Simulation summary

1. amorphous InGaO_x (In/Ga = 1/5), O atom (bonded to 1 In and 2 Ga; 1.68 Å from the defect) at an O vacancy (charge +2; the missing O was bonded to 1 In and 3 Ga; nearest metals In at 2.0 Å, Ga at 2.2 Å, Ga at 2.4 Å, Ga at 2.8 Å and Ga at 3.3 Å): LAK on r²SCAN geometries (remark: such values missed their lab check; a learned potential made the glass; includes a lasting rearrangement of the glass) nuclear quadrupole coupling constant C_Q of ¹⁷O 5.83 MHz
2. CH2CH(CH)O* + O* → CHCH(CH)O* + OH* step on the (211) surface of Ir: optB88-vdW//rev-vdW-DF2 (remark: the same calculation in rev-vdW-DF2 missed its lab check) transition-state energy relative to the separately adsorbed reactants 1.66 eV